| compound | symmetry | functional | result |
|---|---|---|---|
| NbV4Sn | F-43m, No. 216 | DFT (r2SCAN) | states at the Fermi level 1.43 per eV per atom |
| V3OF11 | P1, No. 1 | r2SCAN+U+rVV10 | magnetisation 0.13 T |
| Sr6(BP4O16)(PO4) | I-4c2, No. 120 | DFT (r2SCAN) | gap slope with pressure 59.8 meV/GPa; calculated gap slope with log volume -4.43 eV; calculated least direct gap slope with log volume -4.00 eV; hydrostatic bulk modulus 74.1 GPa |
| Zr2V3Pt | P6_3/mmc, No. 194 | DFT (r2SCAN) | mean Bader charge (Zr) 1.30 e; mean Bader charge (V) -0.02 e; mean Bader charge (Pt) -2.56 e |
| CaYF5 | C2/c | DFT (r2SCAN) | mean electron mass 2.20 electron masses |
| SrMgIr | Pnma | DFT (r2SCAN) | reflectance (450 nm) 51 %; reflectance (550 nm) 50 %; reflectance (633 nm) 51 %; reflectance (650 nm) 51 % |
| MgCrPuO6 | P2_1/c, No. 14 | DFT (r2SCAN) | sizes of spin moments (with spin-orbit coupling, Cr) 0.84 μB; sizes of spin moments (with spin-orbit coupling, Pu) 2.42 μB |
| CaMg4Ag2 | Cmmm, No. 65 | DFT (r2SCAN) | interband ε2 (0.5 eV) 102; interband ε2 (0.75 eV) 45; interband ε2 (1 eV) 24; interband ε2 (1.25 eV) 16; interband ε2 (1.5 eV) 11; interband ε2 (2 eV) 7.8 |
| Ba2Mg12Al5 | R-3m, No. 166 | DFT (r2SCAN) | field gradient Vzz (Ba) -0.27 ×10²¹ V/m²; field gradient's asymmetry (Ba) 0.00; quadrupole coupling size (Ba) 1.52 MHz; highest NQR line (Ba) 0.760 MHz |
| La5Zn5Ga2 | C2/m, No. 12 | DFT (r2SCAN) | states at the Fermi level 0.84 per eV per atom |
| KSr2PuCl8 | P2/m, No. 10 | r2SCAN+rVV10 shifted to the HSE06 gap | refractive index at 589 nm (perpendicular to the ab plane) 1.60; refractive index at 589 nm (along a) 1.61; refractive index at 589 nm (along b) 1.63 |
| CsRbMnF5 | Pmmm | r2SCAN+U shifted to the HSE06 gap | refractive index at long wavelengths 1.46; electronic permittivity 2.13; refractive index at 589 nm 1.47; birefringence at long wavelengths 0.038; birefringence at 589 nm 0.040; Abbe number 65 |
| CaPdZn2 | Cmcm, No. 63 | DFT (r2SCAN) | states at the Fermi level 0.47 per eV per atom |
| Sc2Ir5Sb | Pbam, No. 55 | DFT (r2SCAN) | volume 16 Å³ per atom |
| CsTlB2I8 | R-3, No. 148 | r2SCAN+rVV10 | electrons per atom (filled shells, I 5p) 5.1; band centre from the valence band top (filled shells, I 5p) -1.57 eV |
| SrSi7P10 | P1, No. 1 | DFT (r2SCAN) | mean Bader charge (Sr) 1.58 e; mean Bader charge (Si) 2.07 e; mean Bader charge (P) -1.60 e |